Simulation summary

formula	symmetry	method	remark	net spin moment [μ_B/atom]
Li9Cr2F15	No. 8	r2SCAN+U	the magnetic order is undecided	0.2
Heusler Co2MnSb	-	r2SCAN	-	1.5
ThCr2B6	No. 71	r2SCAN	-	0.0
BaAgO3	Pm-3m	r2SCAN	-	0.0
CaHg2P2	No. 164	r2SCAN	-	0.0
Th3Ru	No. 63	r2SCAN	-	0.0
Nb3Re3Si2C	No. 189	r2SCAN	-	0.0
Li3Y2Co9O18	C2/m	r2SCAN	-	0.0
rock-salt zirconium carbide	-	PBEsol	-	0.0
Y2GaI2	No. 164	optB86b-vdW	-	0.0
Sc2CBr2	No. 164	r2SCAN+rVV10	-	0.0
CaSi2H4I2	No. 12	r2SCAN+rVV10	-	0.0